DFT results

orthorhombic Ca6PdPt5 [Cmmm, orthorhombic] / r2SCAN / Ca 3d PDOS at E_F (states/eV/Ca atom) 0.13 / Pd 4d PDOS at E_F (states/eV/Pd atom) 0.13 / Pt 5d PDOS at E_F (states/eV/Pt atom) 0.14
rhombohedral Co2Ni15Sc2 [R-3m, rhombohedral] / r2SCAN / Sc 3d PDOS at E_F (states/eV/Sc atom) 0.32 / Co 3d PDOS at E_F (states/eV/Co atom) 1.18 / Ni 3d PDOS at E_F (states/eV/Ni atom) 0.90
rhombohedral Ga2Ir2Ta2Zr [R-3m, rhombohedral] / r2SCAN / Zr 4d PDOS at E_F (states/eV/Zr atom) 0.47 / Ta 5d PDOS at E_F (states/eV/Ta atom) 0.16 / Ir 5d PDOS at E_F (states/eV/Ir atom) 0.11 / Ga 4s PDOS at E_F (states/eV/Ga atom) 0.002 / Ga 4p PDOS at E_F (states/eV/Ga atom) 0.15
trigonal CGaHfNb [P-3m1, trigonal] / r2SCAN / Hf 5d PDOS at E_F (states/eV/Hf atom) 0.36 / Nb 4d PDOS at E_F (states/eV/Nb atom) 0.52 / Ga 4s PDOS at E_F (states/eV/Ga atom) 0.012 / Ga 4p PDOS at E_F (states/eV/Ga atom) 0.15 / C 2p PDOS at E_F (states/eV/C atom) 0.038
tetragonal CrFe [P4/nmm, tetragonal] / r2SCAN / Cr 3d PDOS at E_F (states/eV/Cr atom) 0.52 / Fe 3d PDOS at E_F (states/eV/Fe atom) 0.93
tetragonal CoFeScZr [P4mm, tetragonal] / r2SCAN / Sc 3d PDOS at E_F (states/eV/Sc atom) 0.27 / Zr 4d PDOS at E_F (states/eV/Zr atom) 0.24 / Fe 3d PDOS at E_F (states/eV/Fe atom) 0.61 / Co 3d PDOS at E_F (states/eV/Co atom) 0.12
monoclinic C3Fe2Sc2 [C2/m, monoclinic] / r2SCAN / Sc 3d PDOS at E_F (states/eV/Sc atom) 0.20 / Fe 3d PDOS at E_F (states/eV/Fe atom) 0.45 / C 2p PDOS at E_F (states/eV/C atom) 0.10
tetragonal Ge2ThZn [I4/mmm, tetragonal] / r2SCAN / Th 6d PDOS at E_F (states/eV/Th atom) 0.12 / Th 5f PDOS at E_F (states/eV/Th atom) 0.10 / Zn 3d PDOS at E_F (states/eV/Zn atom) 0.005 / Ge 4s PDOS at E_F (states/eV/Ge atom) 0.011 / Ge 4p PDOS at E_F (states/eV/Ge atom) 0.11
trigonal Hf3N4Sc2 [P-3m1, trigonal] / r2SCAN / Sc 3d PDOS at E_F (states/eV/Sc atom) 0.22 / Hf 5d PDOS at E_F (states/eV/Hf atom) 0.64 / N 2p PDOS at E_F (states/eV/N atom) 0.095
rhombohedral B2Rh5Sr2 [R-3m, rhombohedral] / r2SCAN / Sr 4d PDOS at E_F (states/eV/Sr atom) 0.33 / Rh 4d PDOS at E_F (states/eV/Rh atom) 0.71 / B 2p PDOS at E_F (states/eV/B atom) 0.28
orthorhombic Ag5Ba6Ge [Immm, orthorhombic] / r2SCAN / Ba 5d PDOS at E_F (states/eV/Ba atom) 0.99 / Ag 4d PDOS at E_F (states/eV/Ag atom) 0.027 / Ge 4s PDOS at E_F (states/eV/Ge atom) 0.022 / Ge 4p PDOS at E_F (states/eV/Ge atom) 0.50
tetragonal Ge3NiY [I4mm, tetragonal] / r2SCAN / Y 4d PDOS at E_F (states/eV/Y atom) 0.20 / Ni 3d PDOS at E_F (states/eV/Ni atom) 0.19 / Ge 4s PDOS at E_F (states/eV/Ge atom) 0.039 / Ge 4p PDOS at E_F (states/eV/Ge atom) 0.14